{"compound": "[In(C6H12NO4)(H2O)3]²⁺(aq)", "system": "capped octahedral, singlet, ligand bound by 2 alcohol OH, 1 amine N and 1 carboxyl O, protonated at coordinated alcohol O ×2; ligand, in any protonation state: bicinate", "method": "ωB97M-V/SMD//B3LYP-D4 with no outer waters", "In charge in Knizia's intrinsic atomic orbital scheme [e]": 1.55, "intrinsic atomic orbital charge on the bicinate ligand [e]": -0.08, "average net charge per water ligand from IAO population analysis [e]": 0.18, "q_IAO(most positive H) [e]": 0.440}